cubic strontium titanium oxide (Pm-3m), N incorporated on the O sublattice
functional: HSE06
remark: the host's gap is unsure; not checked against measurements
transition level above valence band (+3/+2): 1.13 eV
transition level below conduction band (+3/+2): 2.20 eV
transition level above valence band (+2/-1): 1.65 eV
transition level below conduction band (+2/-1): 1.68 eV

gas-phase reaction MoOF4 + B(OH)(OSiH3)2 → MoO(OB(OSiH3)2)F3 + HF, second reactant: a molecular model of boron's hydroxyl; surface modeled: silica
functional: ωB97M-V//ωB97X-D3(BJ)
Eckart tunneling factor at the highest transition state (100 °C): 1.4
Eckart tunneling factor at the highest transition state (200 °C): 1.2
Eckart tunneling factor at the highest transition state (300 °C): 1.2
Eckart tunneling factor at the highest transition state (400 °C): 1.1

the reaction 17/2 CoSi2(s) + Co(CH2CHCH2)(CO)3(g) → 19/2 CoSi(s) + 3/2 SiO2(s) + 6 SiC(s) + 5/2 H2(g)
functional: r2SCAN+rVV10//rev-vdW-DF2
remark: this method missed its lab check, putting depositions too far uphill
electronic reaction energy: -12.51 eV
reaction free energy with each gas at 1 bar (200 °C): -12.58 eV
reaction free energy with each gas at 1 bar (300 °C): -12.50 eV
reaction free energy with each gas at 1 bar (400 °C): -12.42 eV

amorphous InGaZnO4 of low density (5.24 g/cm³), Zn atom (bonded to 5 O; 2.67 Å from the defect) at interstitial H (charge -1; as H on metal; nearest metals In at 1.8 Å, Zn at 2.7 Å, Zn at 2.7 Å, Ga at 2.9 Å and Ga at 3.3 Å)
functional: r²SCAN
remark: such values missed their lab check; a learned potential made the glass; usually not the lowest form at this charge
quadrupole coupling C_Q of ⁶⁷Zn: 12.7 MHz
field-gradient asymmetry η: 0.21